a-Co–Al–Sc–B (55 at.% Co, 18 at.% Al, 5 at.% Sc and 22 at.% B); r2SCAN (remark: a learned potential made the glass; this method failed its lab check); phononic thermal conductivity kph at room temperature 0.79 W/(m K)
non-crystalline Si-La-O-N (cation ratio Si:La = 65:35, N/(N+O) = 0.43); r²SCAN+rVV10 (remark: a learned potential made the glass; this method failed its lab check; its conductivities tend to be low); κAF at room temperature 0.705 W/(m K); thermal diffusivity a (T = 300 K) 0.356 mm²/s
non-crystalline Al-Y-Si-B-O-N (cation ratio Al:Y:Si:B = 47:26:14:13, N/(N+O) = 0.32); r²SCAN+rVV10 (remark: a learned potential made the glass); vibrational specific heat (harmonic, T = 100 K) 0.208 kJ/(kg K); vibrational specific heat (harmonic, T = 150 K) 0.339 kJ/(kg K); vibrational specific heat (harmonic, T = 200 K) 0.451 kJ/(kg K); vibrational specific heat (harmonic, T = 250 K) 0.542 kJ/(kg K); vibrational specific heat (harmonic, T = 300 K) 0.615 kJ/(kg K); vibrational specific heat (harmonic, T = 400 K) 0.718 kJ/(kg K)
non-crystalline HfO (atomic ratio Hf:O = 33.3:66.7), chlorine interstitial (Cl_{i}); HSE06 (remark: this method failed its lab check; a learned potential made the glass); σ of ε(+1/0) − E_VBM over sites 0.31 eV; σ of ε(0/-1) − E_VBM over sites 0.18 eV; σ of ε(+1/-1) − E_VBM over sites 0.20 eV